| formula | space group | case | theory | result | lab value |
|---|---|---|---|---|---|
| Hf1 S1 Se1 | P2/m, #10 | - | LDA | atomic volume 22 A^3/atom | - |
| wurtzite MgO | - | +2.4% [0001] uniaxial strain | GW (G₀W₀@PBE) | calculated band gap 5.7 eV | unstrained MgO (rock-salt, Fm-3m): band gap 7.8 eV (approximate) |